Relaxed structures from a DFT study of the reaction IrCl(CO)3* → Ir(CO)3* + Cl* on Ir(111) precovered with 3.9 C2H5 per nm²

They can include metastable forms and reference structures, such as a clean host or a free molecule. Learned potentials proposed many of the starting structures, and made any amorphous part.

A slab (C8H20Ir96), relaxed in rev-vdW-DF2 with the first 64 atoms held:
124
Lattice="10.9144 0 0 -5.4572 9.4522 0 0 0 30" pbc="T T F"
Ir 1.364 0.788 6
Ir 4.093 0.788 6
Ir 6.822 0.788 6
Ir 9.55 0.788 6
Ir 0 3.151 6
Ir 2.729 3.151 6
Ir 5.457 3.151 6
Ir 8.186 3.151 6
Ir -1.364 5.514 6
Ir 1.364 5.514 6
Ir 4.093 5.514 6
Ir 6.822 5.514 6
Ir -2.729 7.877 6
Ir 0 7.877 6
Ir 2.729 7.877 6
Ir 5.457 7.877 6
Ir 0 0 8.228
Ir 2.729 0 8.228
Ir 5.457 0 8.228
Ir 8.186 0 8.228
Ir -1.364 2.363 8.228
Ir 1.364 2.363 8.228
Ir 4.093 2.363 8.228
Ir 6.822 2.363 8.228
Ir -2.729 4.726 8.228
Ir 0 4.726 8.228
Ir 2.729 4.726 8.228
Ir 5.457 4.726 8.228
Ir -4.093 7.089 8.228
Ir -1.364 7.089 8.228
Ir 1.364 7.089 8.228
Ir 4.093 7.089 8.228
Ir 0 1.575 10.456
Ir 2.729 1.575 10.456
Ir 5.457 1.575 10.456
Ir 8.186 1.575 10.456
Ir -1.364 3.938 10.456
Ir 1.364 3.938 10.456
Ir 4.093 3.938 10.456
Ir 6.822 3.938 10.456
Ir -2.729 6.301 10.456
Ir 0 6.301 10.456
Ir 2.729 6.301 10.456
Ir 5.457 6.301 10.456
Ir -4.093 8.665 10.456
Ir -1.364 8.665 10.456
Ir 1.364 8.665 10.456
Ir 4.093 8.665 10.456
Ir 1.364 0.788 12.684
Ir 4.093 0.788 12.684
Ir 6.822 0.788 12.684
Ir 9.55 0.788 12.684
Ir 0 3.151 12.684
Ir 2.729 3.151 12.684
Ir 5.457 3.151 12.684
Ir 8.186 3.151 12.684
Ir -1.364 5.514 12.684
Ir 1.364 5.514 12.684
Ir 4.093 5.514 12.684
Ir 6.822 5.514 12.684
Ir -2.729 7.877 12.684
Ir 0 7.877 12.684
Ir 2.729 7.877 12.684
Ir 5.457 7.877 12.684
Ir 5.466 -0.001 14.89
Ir 8.193 0.015 14.915
Ir 1.363 2.36 14.891
Ir 4.107 2.357 14.891
Ir 6.842 2.368 14.932
Ir 9.542 2.357 14.913
Ir -0.004 4.734 14.915
Ir 2.731 4.724 14.889
Ir 5.481 4.716 14.915
Ir 8.183 4.714 14.912
Ir -4.082 7.097 14.908
Ir -1.357 7.077 14.904
Ir 1.353 7.084 14.906
Ir 4.094 7.087 14.895
Ir -5.444 9.448 14.902
Ir -2.736 9.438 14.908
Ir 0.024 1.583 17.061
Ir 2.744 1.576 17.067
Ir 5.449 1.562 17.066
Ir -1.355 3.932 17.074
Ir 1.377 3.922 17.069
Ir 4.08 3.925 17.067
Ir -2.712 6.298 17.061
Ir 2.749 6.292 17.063
Ir 5.456 6.308 17.055
Ir 4.105 8.642 17.055
Ir -1.348 8.665 17.064
Ir 1.366 8.661 17.06
Ir 8.206 1.547 17.237
Ir 6.817 3.952 17.219
Ir 0.022 6.294 17.244
Ir -4.092 8.661 17.235
C 6.553 4.109 19.334
C 8.4 1.339 19.353
C 0.104 6.372 19.371
C -4.085 8.694 19.368
H 9.405 0.932 19.545
H 5.585 4.607 19.507
H 1.379 0.308 19.649
H 0.002 7.436 19.638
H 8.399 2.365 19.741
H 6.441 3.077 19.693
H -3.134 5.874 19.718
H -0.804 5.858 19.713
H 2.27 6.244 19.681
H -3.112 8.273 19.67
H 1.893 8.902 19.667
H 1.423 4.688 19.823
H 5.654 6.897 19.794
H 4.705 8.39 19.797
H 6.33 0.885 19.912
C 7.35 0.489 20.047
H -2.283 4.338 19.971
C 1.332 5.768 20.029
C 7.655 4.838 20.081
C 5.689 7.966 20.06
H 7.553 0.439 21.134
H 1.284 5.902 21.127
H 7.423 4.892 21.162
H 5.8 8.034 21.159
